Calculated properties

r2SCAN+D3(BJ) gives Ti3TaSi2Ge2 [#6] an atomic volume of 15.2 Å3/atom.
SevenNet-0+D3(BJ) (machine-learned potential) gives SnAg2Se2Te [#36] a formation energy of -0.15 eV per atom.
hybrid DFT (HSE06) gives CaZrPd2 [P4/mmm] (remark: doubtful) a DOS within ~0.2 eV of E_F of 0.476 states/eV per atom and an average v_F of 5.397 10⁵ m/s.
DFT (PBEsol) predicts that Ba5P4 [#64] (ε_biax = +3% in the (001) plane) (remark: doubtful) has an ε_∞ (isotropic average) of 9.919 and a mean long-wavelength refractive index of 3.150.
hybrid DFT (HSE06) gives Pb6S2Se3Te [C2/m] a calculated energy band gap of 0.62 eV.
hybrid DFT (HSE06) gives ZnMg2N2 [#139] (ε_biax = -1.2% in the (100) plane) a calculated E_g^dir of 1.312 eV.
DFT (PBEsol) predicts that SrPdO3 [P6322] (remark: doubtful) has an electron band mass of 2.13 m_0.
PBEsol0 gives Bi2AgCuO4 [#12] a calculated energy band gap of 2.91 eV.
PET-OMAD-S (machine-learned potential) predicts that SnInCd2Sr [#42] has an atomic volume of 26.8 Å3/atom.
DFT (r2SCAN) gives CuAuIn4 [#97] a DOS within ~0.2 eV of E_F of 0.370 states/eV per atom.
DFT (r2SCAN) predicts that Li2SiS3 [Cc] has a cell parameter a of 6.486 angstrom, a b of 11.89 angstrom, a c lattice constant of 6.231 angstrom, a crystallographic density D_x of 1.965 g/cm3, a nearest-neighbor distance averaged over all atoms of 2.202 angstrom and a lattice angle β of the conventional cell of 103.6 °. Experimentally, Li2SiS3 (equilibrium orthorhombic, Cmc21) has a density of 1.97 g/cm³ (calculated from lattice parameters).
rVV10 predicts that BiSb3S4Se2 [#8] has a formation energy of -0.37 eV per atom.
MACE-MPA-0 (machine-learned potential) gives Sr2AgCuSe4 [C2/m] a B_0 of 36 GPa.
DFT (PBEsol) predicts that Ni2HfCa [#123] has a c13 of 47.71 GPa, a c33 of 146.4 GPa, a c44 of 31.39 GPa, a direction-averaged ω_p of 4.558 eV, an intraband plasma energy for polarisation parallel to the basal plane of 4.867 eV and a Drude plasma frequency for light polarized along c of 3.866 eV.
DFT (r2SCAN) gives ordered Cd0.25Zn0.75Te0.25Se0.75 [#6] an electron band mass of 0.11 m_0.
DFT (PBEsol) predicts that AuMoTi2 [#123] has an atomic volume of 15.8 Å3/atom.
DFT (r2SCAN) gives PdRbKH2 [#63] an electron band mass of 0.36 m_0.
MS2 gives Cd2Y [#191] a DOS within ~0.2 eV of E_F of 0.677 states/eV per atom and an average v_F of 5.457 10⁵ m/s.
DD-r2SCANH gives ordered BaMgSe0.5S1.5 [#25] (under uniaxial strain of -1% in the [001] direction) a calculated energy band gap of 3.81 eV.
DFT (PBEsol) predicts that Fe2Sb2O7 [C2/m] (remark: not the ground state; doubtful) has a crystallographic density D_x of 5.127 g/cm3 and an average Sb-site bond length (4 nearest neighbors) of 1.953 angstrom.
GW (G0W0 from PBE) gives Tl2CdZnF6 [Fm-3m] (on the lattice of Cs2CdZnF6) a calculated energy band gap of 6.31 eV.
DFT (r2SCAN) gives Nb4Rh4SbAs3 [P-43m] a formation energy of -0.44 eV per atom.
AM05 gives ordered CaSi0.5Ge0.5O3 [#225] a B_0 of 212 GPa.
MACE-MPA-0 (machine-learned potential) predicts that BAl3N2P2 [#156] has an atomic volume of 14.5 Å3/atom.